{"formula": "gas-phase protolysis Al(CH3CH(CH3)O)(CH3)2 + HCOOH → Al(CH3CH(CH3)O)(HCOO)(CH3) + CH4", "xc": "PW6B95-D3(BJ)//ωB97X-D3(BJ)", "remark": "the same calculation in ωB97M-V missed its lab check on activation energies", "activation enthalpy at 298 K relative to the separated reactants on the singlet surface [kJ/mol]": -65.0}
{"formula": "a-Al2O3 with a surface OH coverage of 7.2 per nm²", "case": "MoO2Cl2 adsorbed on a full inhibitor layer of butylphosphonic acid (bound by BuPO3H2 + OH* → PC4H10O3* + H2O; 5.4 per nm²), less one molecule per cell,, 1.11 nm² cell", "xc": "optB88-vdW//r2SCAN+rVV10", "remark": "not checked against measurements; includes a rearrangement of the surface; one patch of a glass that a learned potential made; the reference layer relaxed to a lower form; the slab has a lower form", "molecular adsorption energy (negative if bound) [eV]": -1.22}
{"formula": "atomic O coadsorbed with 3.9 preadsorbed C atoms per nm² on Ir(111)", "case": "1.03 nm² cell", "xc": "rev-vdW-DF2", "remark": "the search may have missed a lower arrangement of the layer", "minimum bond length from adsorbed-species oxygen to surface iridium [angstrom]": 2.05}
{"formula": "Si dangling-bond centre with three Si neighbours near the interface of SiO2 and Si0.75Ge0.25(001) strained to Si", "case": "0.8 Å into the Si0.75Ge0.25 from interface 2, total charge 0, reaction: Si• + H2O → Si-OH + H", "xc": "DFT-HSE06", "remark": "one path at one site in one model; the bonds that change differ from those named; the released atom ends up bonded, not free; not checked against measurements", "energy of the transition state relative to the final state [eV]": 0.92}
{"formula": "substitutional N on the O site in amorphous In-Zn-O (In:Zn = 1:2)", "xc": "DFT-HSE06", "remark": "a learned potential made the glass; not checked against measurements, and a related check on crystals missed", "σ(ΔE_rxn) over sites for filling V_O from ½N2 (q = 0 → -1, EF = EC) [eV]": 0.35, "σ(ΔE_rxn) over sites for filling V_O from ½N2 (q = +2 → -1, EF = EC) [eV]": 1.05}
{"formula": "gas-phase dissociation Ta(iPr)F4⁺ → Ta(iPr)F3 + F⁺", "xc": "ωB97M-V//ωB97X-D3(BJ)", "remark": "not checked against measurements", "energy change on dissociation at 0 K [eV]": 14.48}
{"formula": "gaseous SeCl3", "case": "name: selenium trichloride", "xc": "r2SCAN-D4//ωB97X-D3(BJ)", "remark": "not checked against measurements", "vertical ionization energy [eV]": 9.37, "adiabatic IP [eV]": 8.25, "vertical first electron affinity [eV]": 2.76, "first VDE of the corresponding monoanion [eV]": 3.89}
{"formula": "clean Cu(111)", "case": "band of the symmetric C-H stretch of CH2 bonded to C and S (one mode per cell) at the reacting site after the step EtSH → SEt* + H* (EtSH dissociates at a bond to H), 0.9 nm² cell", "xc": "DFT-PBEsol", "remark": "not checked against measurements; the product may have lower forms", "absolute IR intensity A per cell (E-field perpendicular to the surface) [km/mol]": 0.3}
{"formula": "pair of neutral V and Cd atoms in vacuum", "case": "lowest electronic state found, relative to the separate atoms", "xc": "scalar-relativistic r2SCAN", "remark": "not checked against measurements", "E_int at R = 0.25 Å [eV]": 11251.8, "E_int at R = 0.3 Å [eV]": 7287.1, "E_int at R = 0.35 Å [eV]": 4901.7, "E_int at R = 0.4 Å [eV]": 3426.5, "E_int at R = 0.45 Å [eV]": 2469.8, "E_int at R = 0.5 Å [eV]": 1830.7}
{"formula": "Ge(OMe)4 adsorbed on α-cristobalite SiO2(101) with 4.9 single silanols per nm²", "case": "coverage 0.61 per nm², intact", "xc": "ωB97M-V//r2SCAN+rVV10", "remark": "the same calculation in r2SCAN+rVV10 missed its lab check", "E_ads (negative for stable adsorption) [eV]": -1.14}
{"formula": "gas-phase ion-pair formation e⁻ + CuCp(N2) → Cu(N2)⁺ + Cp⁻ + e⁻", "xc": "ωB97M-V//ωB97X-D3(BJ)", "remark": "not checked against measurements", "thermochemical reaction threshold ΔE(0 K) [eV]": 8.22}
{"formula": "(212) twin boundary in WSi2 with the C11b structure", "xc": "RPBE", "remark": "not checked against measurements", "W_sep [J/m^2]": 2.64}
{"formula": "Ru(0001), with a quarter layer of O in hcp hollows (2×2)", "case": "C atom (bonded to 3 H and C) of intact adsorbed EtSH, coverage 0.99 per nm²", "xc": "PBEsol ΔSCF on r2SCAN+rVV10 geometries", "remark": "not checked against measurements", "core-level C 1s binding-energy shift (relative to C bonded to 3 H and C in gaseous EtSH, after adding the adsorbate-free surface's work function) [eV]": -0.95}
{"formula": "MgF2(110)", "case": "reaction Mg* + 2 F* + CO(g) → Mg vacancy + MgF2(CO)(g) at a top Mg atom (originally bonded to 5 F), 1.58 nm² cell", "xc": "ωB97M-V//r2SCAN+rVV10", "remark": "not checked against measurements", "overall reaction energy per removed atom [eV]": 5.54}
{"formula": "reactant complex of the gas-phase reaction Si(CH3)3(NHSi(CH3)3) + HOSiH2OSiH2OH → Si(CH3)3(OSiH2OSiH2OH) + Si(CH3)3(NH2)", "case": "singlet; path: proton relay through the neighboring OH; second reactant: a molecular model of a pair of neighbouring silanols; surface modeled: silica", "xc": "ωB97X-D3(BJ)", "Si-O internuclear distance for the bond formed in going from reactants to products [angstrom]": 3.99, "Si-O Mayer bond order (bond formed by the reaction)": 0.00, "H-N internuclear distance for the bond formed in going from reactants to products [angstrom]": 1.86, "H-N Mayer bond order (bond formed by the reaction)": 0.11, "H-O internuclear distance for the bond formed in going from reactants to products [angstrom]": 2.71, "H-O Mayer bond order (bond formed by the reaction)": 0.00}
{"formula": "Ga in place of one Si atom 3.0 Å below the Co/Si-terminated CoSi(100) surface", "xc": "BEEF-vdW on rescaled rev-vdW-DF2 geometries", "remark": "the same calculation in rev-vdW-DF2 missed its lab check on pure metals", "segregation energy E_seg with respect to the same type of site at a depth of 4.4 Å (negative if this site is favoured) [eV]": 0.00}